Computed values

crystal	symmetry	case	method	result	expt.
trigonal Ti₆CoS₂	P31m	neutral S vacancy, calculated in a cell of 27 atoms	PBEsol+DMFT	largest local d moment surviving at long times in the paramagnet 0.236 μ_B; highest instantaneous on-site magnetic moment of the d electrons 1.662 μ_B	-
tetragonal Fe₃CoPt₄	P4/mmm	(110) face, 3.8 Å thick film	GGA-PBEsol	vacuum work function 5.16 eV	-
orthorhombic Sr₂PdO₄	Pbam	(010) face, 9.8 Å thick film	r2SCAN+D3(BJ)-ATM	electron affinity (EA) 3.01 eV	-
hexagonal SrHgPb	P6₃mc	(112̄0) face, 5.0 Å thick film	HSE06 hybrid DFT	calculated VBM–CBM gap 0.46 eV	-
Zr2Cu2GeSiP2	P-4m2	-	optB88-vdW	DOS within ~0.4 eV of E_F 0.171 states/eV per atom	-
tetragonal TaNi	P4/mmm	-	vdW-DF3-opt1	DOS within ~0.4 eV of E_F 0.914 states/eV per atom	-
alpha-tantalum metal	-	(311) face, 6.4 Å thick film	GGA-PBEsol	vacuum work function 3.98 eV	Ta (bcc, Im-3m): work function = 4.1 eV (average apparent electron work function)
rhombohedral Ag₂TcI₆	R3̄	atomically thin sheet, 1 monolayer	r2SCAN meta-GGA	DOS within ~0.2 eV of E_F 1.323 states/eV per atom	-
MoIr6Rh	P-6m2	neutral Ir vacancy (site 2 of 2), 24-atom cell	r2SCAN meta-GGA	average outward movement of the atoms coordinating the defect site -0.030 angstrom; maximum atomic displacement in the host lattice 0.090 angstrom	-
SrLaAgSTe2	Cmcm	-	r2SCAN+D3(BJ)-ATM	E_form -1.65 eV/atom	-
monoclinic InGaAlP₃	Cc	neutral P antisite on the Al site, 36-atom cell, μ_i = μ_i(pure element)	GGA-PBEsol	E_f 2.94 eV	-
monoclinic LaY₂ScO₆	Cm	(010) face, 3.7 Å thick film	SevenNet-0 (machine-learned potential)	surface energy σ 0.85 J/m2	-
tetragonal KAuC₂	P4/mmm	(110) face, 6.0 Å thick film	HSE06 hybrid DFT	surface energy σ 0.14 J/m2	-
orthorhombic NbWMo₄	Cmm2	(010) face, 6.7 Å thick film	r2SCAN+SOC	DOS within ~0.2 eV of E_F 0.854 states/eV per atom	-
monoclinic Ag₂HgGeSSe₃	Cm	-	r2SCAN meta-GGA	calculated largest gap near E_F 0.216 eV; calculated energy gap between occupied and unoccupied states 0.216 eV	-
La2PdSi3	P6/mmm	-	r2SCAN meta-GGA	DOS within ~0.4 eV of E_F 0.400 states/eV per atom	-